Simulation summary

Hf4AlP (space group P4/mcc) was studied in DFT-r2SCAN, where its volume per atom equals 18.8 A^3/atom.